Simulation summary

According to a learned potential, on a structure that the potential relaxed and DFT didn't, Hf3Re (space group Fm-3m) has a mean atomic volume of the structure optimised with a machine-learned potential and not with DFT of 19.30 Å3/atom, an energy of formation ΔEf from a machine-learned interatomic potential at the geometry optimized with that potential rather than DFT of 0.000 eV atom⁻¹ and a machine-learned force field energy above the hull of competing phases (MLFF-optimised geometry, not optimised by DFT) of 184 meV/atom. At the a fit to the RPA's screening (on r²SCAN's bands) level, InSbO4 (space group Cmmm) shows an inverse screening length of 1.43 Å⁻¹. At the RPBE level, a (001)-oriented WMoC2 surface (space group Imm2) shows a RPBE adsorption energy of N of -0.55 eV. According to r2SCAN, KYO2 (space group R-3m) has an Eb (hydrogenic donor) of 103.39 meV, an aB* of a hydrogen-like donor of 5.7 angstrom and an effective static dielectric constant seen by a point charge of 12.8. According to r²SCAN+rVV10, CdAl2O(BO3)2 (space group R32) has a maximum eigenvalue of the hole effective-mass tensor of 12.31 m_0, a separation ΔE between the top valence band and the next lower band at the hole band edge of 0.02 eV, a minimum CB to CB+1 separation ΔE_min around the CBM of 2.79 eV and a minimum VB1–VB2 splitting over states near the VBM of 0.00 eV. At the VASP (PBEsol with hybrid band edges) level, a crystal of CuI grown at anion share 0.6 and a temperature of 350 °C, with zinc doping of 10^18.5 per cm³ shows a log10 p (cm^-3) of 18.92 and an acceptor level measured from the valence-band edge of 0.150 eV. According to r2SCAN, LiBa2CaH7 (space group P1) has a formation energy per atom of -0.51 eV atom⁻¹. At the r2SCAN level, a (001)-oriented Mg4Ga3B6 surface (space group Pmmm) shows a surface energy γ of 0.69 J/m². At the PBE level, LaPt4In (space group F-43m) shows a ρ of 14.76 g/cm^3, a signed distance to the hull of all other phases (positive above) of -31 meV/atom, an atomization energy per atom of 5.61 eV atom⁻¹ and a DOS at EF of 0.52 per eV per atom. According to r²SCAN+rVV10, Cu5TeCl3 (space group R3m) has a volume per atom of 19.5 Å3/atom. According to rev-vdW-DF2, TlAl3P2S2 (space group I-4m2) has a ρ of 3.87 g/cm^3 and a signed distance to the hull of all other phases (positive above) of 41 meV/atom. At the r2SCAN level, TbNiAl (space group P-62m) shows a ρ of 7.52 g/cm^3, a signed distance to the hull of all other phases (positive above) of 6 meV/atom and a DOS at EF of 0.75 per eV per atom. According to RPBE, a (111)-oriented LuRu2 surface (space group Fd-3m) (remark: on (111), nearest to Ru) has an Ea(N2(g) dissociative adsorption, RPBE) of 0.31 eV, a ΔE‡(N2* dissociation, RPBE) of 1.28 eV, a N2 dissociation TS energy (RPBE) of 0.31 eV and a dissociative chemisorption energy of N2 with fragments on neighbouring sites at the RPBE level of -0.35 eV. At the r2SCAN level, Pd2PtZn3 (space group Cmmm) shows a volume per atom of 14.0 Å3/atom. According to r2SCAN, Ca5Si2N6 (space group C2/c) has a ρ of 3.07 g/cm^3, a signed distance to the hull of all other phases (positive above) of -36 meV/atom and an atomization energy per atom of 5.08 eV atom⁻¹. According to effective-mass theory with HSE06 parameters and dopant level, in ionisation statistics, GaP with 5×10¹⁶ cm⁻³ Cd at +0.39% strain has an impurity freeze-out temperature of 180 K. At the HSE (33% exact exchange) defect energies in mass-action equations level, GeO2, doped with 10^15 cm⁻³ Al, grown at 950 °C with anion share 1 and 10^0 bar of hydrogen, annealed at 950 °C (remark: hydrogen from H2 or its compound with the anion, whichever gives it the lower chemical potential; an upper limit) shows a log10(compensating charge concentration [cm^-3]) of 12. At the r2SCAN level, the (110) surface of Pb2MgWO6 (space group Fm-3m) shows an ionization energy of 6.80 eV. According to r2SCAN, K2TaAsO6 (space group Fm-3m) has a calculated minimum vertical gap between the valence and conduction bands of 2.64 eV. According to r²SCAN+rVV10, a (001)-oriented matlockite lead chlorofluoride surface has an ionization energy of 7.58 eV. According to rev-vdW-DF2, TiTe3 (titanium tritelluride) (space group P6_3/mcm) has a magnetic moment per atom of 0.00 μ_B/atom. According to r2SCAN, CaPdSi3 (space group I4mm) has a magnetic moment per atom of 0.00 μ_B/atom. According to HSE06, CuScSe2 (space group P3m1) has a calculated band gap of 1.56 eV. According to our DFT code (PBEsol), Ge: germanium with 2 C added and 3 Ge removed, structure 9bc8b5 has an energy referenced to the starting point of -0.25 eV. At the r²SCAN+rVV10 level, NaErMgCl6 (space group Cc) shows a ρ of 3.20 g/cm^3. In the lab, GdSBr (monoclinic, P21/c) shows a density of 5.62 g/cm³ (X-ray density). At the r²SCAN+rVV10 level, GdSBr (space group R-3m) shows a ρ of 5.23 g/cm^3, a signed distance to the hull of all other phases (positive above) of 60 meV/atom and an atomization energy per atom of 5.17 eV atom⁻¹. According to r²SCAN+rVV10, Tl2HgO2 (space group I4/mmm) has a ρ of 10.15 g/cm^3, a signed distance to the hull of all other phases (positive above) of 140 meV/atom and an atomization energy per atom of 2.73 eV atom⁻¹. According to r²SCAN+rVV10, ThNH (space group Pnma) has a ρ of 9.19 g/cm^3, a signed distance to the hull of all other phases (positive above) of 18 meV/atom and an atomization energy per atom of 5.97 eV atom⁻¹. At the r2SCAN level, YTh3Ni8 (space group Fmmm) shows a formation energy per atom of -0.36 eV atom⁻¹. At the DFT code (r²SCAN, Freysoldt) level, Sn-doped Al35Ga10In3N48 shows a (+/−) level depth of 0.0192 eV, a defect correlation energy U of 0.0511 eV and a photoionisation energy of 1.39 eV. According to HSE06, SrAl2Se4 (space group Cccm) has a calculated minimum vertical gap between the valence and conduction bands of 4.14 eV. At the VASP (PBE) level, −3% strained Si(111) with a mixed 2:1 CH3/As termination shows a reaction energy for surface grafting of 0.0221 eV per site and an electron affinity (E_vac − EC) of 3.53 eV.